First-principles data

When PtSnO₄ (Cmmm) is calculated with DFT (r2SCAN), the electron DOS effective mass is 0.31 m₀, the Nc at 300 K is 4.4e+18 cm⁻³, the energy difference between the first and second conduction bands is 2.98 eV, the effective mass of a hole (m*h) is 1.6 m₀, the density of states effective mass of holes is 1.7 m₀ and the 300 K effective density of valence-band states NV is 5.4e+19 cm⁻³.
We ran hybrid DFT (HSE06) on Fe(SeO₃)₂ (P2₁/c) and found that its calculated electronic band gap is 1.1 eV.
When PrCdAsO (P4/nmm) is calculated with DFT (r2SCAN), the minimum praseodymium–oxygen bond distance d_min is 2.39 Å and the minimum cadmium–arsenic bond distance d_min is 2.76 Å.
We ran r2SCAN+SOC on Cs₂RbPO₄ (Imm2) and found that its valence-band spin-splitting energy is 0.00 meV and its conduction-band spin splitting is 0.00 meV.
We ran r2SCAN+rVV10 on K3TaSe2S2 (Fmm2) and found that its effective electron mass in the b direction is 0.80 m₀, its a-axis electron effective mass is 1.4 m₀ and its c-axis electron effective mass is 2.0 m₀.
We ran r2SCAN+rVV10 on Ga₂ZrBr₄Cl₂ (C2/m) and found that its electric field gradient Vzz at Ga is -2.05 ×10²¹ V/m², its electric field gradient asymmetry η at the gallium nucleus is 0.98, its unsigned quadrupole coupling constant (QCC) of Ga is 8.46 MHz, its highest zero-field quadrupole resonance frequency of the Ga nuclei is 4.86 MHz, its electric field gradient Vzz at Zr is -4.86 ×10²¹ V/m² and its electric field gradient asymmetry η at the zirconium nucleus is 0.29.
When CsTaSiS₅ (P1̄) is calculated with r2SCAN+rVV10, the unsigned quadrupole coupling constant (QCC) of Ta is 813 MHz, the highest zero-field quadrupole resonance frequency of the Ta nuclei is 173 MHz, the electric field gradient Vzz at Si is 2.19 ×10²¹ V/m² and the electric field gradient asymmetry η at the silicon nucleus is 0.70.
When Mg₂Co₃Ga (P6₃/mmc) is calculated with DFT (r2SCAN), the unscreened intraband plasma energy is 3.13 eV, the smallest eigenvalue of the unscreened plasma frequency tensor is 3.03 eV, the lowest plasmon energy is 14.96 eV, the −ε′/ε″ (633 nm) is 0.37, the solar absorptivity of the opaque material is 37 % and the daylight transmission at 10 nm thickness is 28 %.
When Th3Tl5 (Cmcm) is calculated with DFT (r2SCAN), the Tl 6p orbital occupancy per atom is 1.9 and the barycentre of the filled part of the Tl 6p band referenced to the Fermi energy is -2.36 eV.
When Na₂LuMoO₄(PO₄) (Ibca) is calculated with r2SCAN shifted to the HSE06 gap, the a-axis refractive index at 589 nm is 1.76, the refractive index nb at 589 nm is 1.80 and the refractive index for 589 nm light polarised parallel to the c-axis is 1.77.
We ran DFT (r2SCAN) on HfZr₃Si₂ (Fmm2) and found that its electric field gradient Vzz at Hf is 7.60 ×10²¹ V/m², its electric field gradient asymmetry η at the hafnium nucleus is 0.53, its unsigned quadrupole coupling constant (QCC) of Hf is 620 MHz, its highest zero-field quadrupole resonance frequency of the Hf nuclei is 129 MHz, its electric field gradient Vzz at Si is 4.63 ×10²¹ V/m² and its electric field gradient asymmetry η at the silicon nucleus is 0.01.
We ran DFT (r2SCAN) on ScNiIn (Pmma) and found that its Sc 3d contribution to N(EF) in states per eV per Sc atom is 0.97, its Ni 3d contribution to N(EF) in states per eV per Ni atom is 0.44, its In 5s contribution to N(EF) in states per eV per In atom is 0.025 and its In 5p contribution to N(EF) in states per eV per In atom is 0.51.
We ran DFT (r2SCAN) on ScNiRu (Imma) and found that its formation energy from the elements is -0.4 eV/atom.
We ran DFT (r2SCAN) on Co4Sb3As (Pmm2) and found that its calculated electronic band gap is 0.0 eV.
When MnPd₅Al (P4/mmm) is calculated with DFT (r2SCAN), the plasma energy is 3.83 eV, the Fermi velocity vF (rms) is 4.75 ×10⁵ m/s, the electrical resistivity times electron MFP is 18.3 ×10⁻¹⁶ Ω m², the lowest free-carrier plasma energy is 3.66 eV, the ωp,max is 3.92 eV and the ρλ product along the best axis is 17.7 ×10⁻¹⁶ Ω m².
We ran DFT (r2SCAN) on Cs8Ga11 (R-3c) and found that its Bader volume averaged over Cs sites is 45.2 Å^3 and its Bader volume averaged over Ga sites is 32.6 Å^3.